DFT results

Q: What does DFT-r2SCAN give for the (001) surface of Ca2PdCu [P21/m] (ending in Ca over Cu)?
A: The surface energy σ is 0.9 J/m2.

Q: What does DFT-r2SCAN give for NiPd₃(102) surface [P4/mmm] (top layer Pd, then NiPd)?
A: The surface energy σ is 1.6 J/m2.

Q: What does DFT-r2SCAN give for the (101) surface of Ag5(PO4)Te [P4/nmm] (ending in 2 O over O)?
A: The surface energy σ is 0.3 J/m2.

Task: estimate the DFT-r2SCAN result for the (110) surface of DyPdGa2 [Cmcm] (ending in Dy over Pd).
Answer: surface energy σ 1.5 J/m2

Task: estimate the DFT-r2SCAN result for Ru₂Si(001) surface [C2/m] (top layer Ru, then Ru and Si).
Answer: surface energy σ 2.6 J/m2

Q: What does DFT-r2SCAN give for Pt₇Cu(110) surface [Fm3̄m] (top layer half a layer of Pt, then Pt₃Cu)?
A: The surface energy σ is 2.0 J/m2.

Task: estimate the DFT-r2SCAN result for the (100) surface of sillimanite (Al2SiO5) [Pnma] (ending in 2 O over AlSi).
Answer: surface energy σ 0.8 J/m2

Q: What does DFT-r2SCAN give for YCr₄C₄(110) surface [I4/m] (top layer half a layer of Y, then C)?
A: The surface energy σ is 2.3 J/m2.

Task: estimate the DFT-r2SCAN result for MgB₇(011) surface [Imma] (top layer 2 B, then MgB₂).
Answer: surface energy σ 2.8 J/m2

Q: What does DFT-r2SCAN give for Mg₃Ta₂O₈(110) surface [C2/c] (top layer 2 O, then Mg)?
A: The surface energy σ is 0.9 J/m2.

Q: What does DFT-r2SCAN give for the (110) surface of Li2AgSn [F-43m] (ending in Li2AgSn over Li2AgSn)?
A: The surface energy σ is 0.8 J/m2.

Task: estimate the DFT-r2SCAN result for red ZnP₂(103) surface (top layer P, then Zn).
Answer: surface energy σ 0.9 J/m2

Task: estimate the DFT-r2SCAN result for the (100) surface of LaFe2AsN [Cmcm] (ending in LaFe2AsN over LaFe2AsN).
Answer: surface energy σ 1.3 J/m2

Q: What does r2SCAN+rVV10 give for the (010) surface of RbHgSbSe3 [P21/c] (ending in half a plane of Sb over 2 Se)?
A: The surface energy σ is 0.5 J/m2.

Task: estimate the DFT-r2SCAN result for ordered Hg₀.₅Cd₀.₅O(011̄2) surface [R3̄m] (top layer O, then HgCd).
Answer: surface energy σ 0.4 J/m2

Q: What does DFT-r2SCAN give for BaGeO₃(100) surface [P2₁2₁2₁] (top layer Ge, then Ba₂O₆)?
A: The surface energy σ is 0.8 J/m2.

Q: What does r2SCAN+rVV10 give for the (010) surface of C7H3AgN2O6 [P21/c] (ending in O over ON)?
A: The surface energy σ is 0.2 J/m2.

Task: estimate the DFT-r2SCAN result for calcite-type InBO₃(101̄7) surface (top layer half a layer of InO₂, then BO).
Answer: surface energy σ 1.2 J/m2

Q: What does DFT-r2SCAN give for Y₃IrO₆(101̄1) surface [R3̄] (top layer half a layer of Ir, then O and O)?
A: The surface energy σ is 1.7 J/m2.

Task: estimate the DFT-r2SCAN result for Ta₂As(100) surface [Pnnm] (top layer half a layer of As, then TaAs, Ta, Ta, Ta₂As, Ta, Ta, Ta₂As, Ta, Ta, TaAs and 2 As).
Answer: surface energy σ 1.6 J/m2

Q: What does r2SCAN+U give for the (100) surface of NiP4O11 [P21/c] (ending in O over P)?
A: The surface energy σ is 0.3 J/m2.

Q: What does DFT-r2SCAN give for La₃Ni₂In₃(201̄) surface [C2/m] (top layer half a layer of La, then In)?
A: The surface energy σ is 0.9 J/m2.

Q: What does DFT-r2SCAN give for the (100) surface of damiaoite (PtIn₂) (top layer half a layer of Pt, then 2 In)?
A: The surface energy σ is 1.3 J/m2.

Task: estimate the DFT-r2SCAN result for SrTiO₃(100) surface [P4mm] (top layer half a layer of TiO₂, then SrO).
Answer: surface energy σ 1.4 J/m2

Task: estimate the DFT-r2SCAN result for the (11-20) surface of NiAs-type PtBi [P63/mmc] (ending in PtBi over PtBi).
Answer: surface energy σ 0.7 J/m2

Task: estimate the DFT-r2SCAN result for Zn₂InGa₂(112) surface [I4/mmm] (top layer Zn, then InGa₂).
Answer: surface energy σ 0.6 J/m2

Task: estimate the DFT-r2SCAN result for alpha-FeP₄(001) surface [P2₁/c] (top layer half a layer of P, then P, 2 P and Fe).
Answer: surface energy σ 1.7 J/m2

Q: What does r2SCAN+rVV10 give for the (010) surface of Sc(NH3)Br3 [P-1] (ending in Br over Br and H)?
A: The surface energy σ is 0.3 J/m2.

Q: What does DFT-r2SCAN give for Sr₄PdO₆(112̄0) surface [R3̄c] (top layer 2 Sr, then 2 O)?
A: The surface energy σ is 0.9 J/m2.

Q: What does DFT-r2SCAN give for Ca₅Au₂(100) surface [C2/c] (top layer Ca, then Au)?
A: The surface energy σ is 0.6 J/m2.

Task: estimate the r2SCAN+rVV10 result for HgInAsSe(112̄0) surface [R3m] (top layer HgInAsSe, then HgInAsSe).
Answer: surface energy σ 0.5 J/m2

Q: What does DFT-r2SCAN give for CrNb₂Se₄(201̄) surface [C2/m] (top layer Se, then Se and Nb)?
A: The surface energy σ is 0.3 J/m2.